Computed values

[DFT-HSE06] ordered Zr0.5Ti1.5C (No. 164), neutral Zr vacancy, calculated in a cell of 36 atoms (remark: doubtful: the average over energy may be far from the value at the Fermi level itself, and can even change the other way): density of electronic states g(E) within roughly 0.4 eV on either side of the Fermi level = 0.508 states/eV per atom